First-principles data

With r²SCAN+rVV10, we obtain for the reaction O-H* + Zr(NMe2)4 → O-Zr(NMe2)3* + HNMe2 (Zr(NMe2)4 = tetrakis(dimethylamido)zirconium) on amorphous Al2O3 with 7.2 OH per nm² (1.11 nm² cell) (remark: crowded by its periodic images; one patch of a glass that a learned potential made; the slab has a lower form) a Bader charge of the reacting H atom at the transition state of 0.58 e, a Bader charge of the reacting Zr atom at the transition state of 2.43 e and a Bader charge of the reacting N atom at the transition state of -1.22 e.